| crystal | symmetry | case | method | remark | result |
|---|---|---|---|---|---|
| Y₂PtSi₃ | No. 191 | Cu incorporated on the Pt sublattice (Cu_Pt), 1 in 4 | r²SCAN+rVV10 | - | electronic density of states near the Fermi level (within about 0.4 eV) 0.314 states/eV per atom |
| K₂HgSnSe₄ | No. 121 | (001)-oriented surface, 10.4 Å film | HSE06 | - | ionization energy 5.9 eV |
| LaCoIn₅ | No. 123 | Y incorporated on the La sublattice (Y_La), 1 in 4 | PBEsol | - | substitutional energy 0.1 eV |
| Pd₄NiIn₅ | No. 123 | (101)-oriented surface, 12.6 Å film | HISS | - | electronic density of states near the Fermi level (within about 0.2 eV) 0.297 states/eV per atom |
| LiTlSe2 | I-42d | (110) surface, 10.5 Å film | PBEsol | - | electron affinity (EA) 4.7 eV |
| Pt3PdS8 | R-3m | sheet, 1 layer | PET-MAD-S 1.6+D3(BJ) (machine-learned potential) | - | E_f -0.4 eV/atom |
| tetrataenite (NiFe) | - | Ge incorporated on the Ni sublattice (Ge_Ni), 12.5% Ge | PBEsol+DMFT | - | largest lasting magnetic moment of any d shell in the paramagnetic regime 2.099 μB; max. instantaneous d moment 2.503 μB |
| MoI3 | Pmmn | Br substituting for I (site 2 of 4), 1 in 24 | N12 | doubtful: it includes the strain energy of another functional's geometry | substitutional energy -0.4 eV |
| Y₃Ir₂NiAl₃ | No. 157 | neutral vacancy on the Y sublattice (V_Y), 27-atom cell, from the pure elements | vdW-DF-cx | doubtful: it includes the strain energy of another functional's geometry | E_f 4.1 eV |
| Au₃Ag₄ | No. 12 | - | r²SCAN-L | doubtful: it includes the strain energy of another functional's geometry | E_f 0.0 eV/atom |
| Ba6Ca2Ru4O17Cl | C2/m | - | PBEsol | - | electronic density of states near the Fermi level (within about 0.4 eV) 0.574 states/eV per atom |
| PtPd2Al | I4/mcm | - | PET-OMAD-S (machine-learned potential) | - | elastic stiffness coefficient c44 79.34 GPa; Hill-averaged Poisson ratio 0.378; v_L (polycrystal) 4.525 km/s; polycrystalline transverse sound velocity 2.003 km/s; Θ_D (elastic) 277.2 K |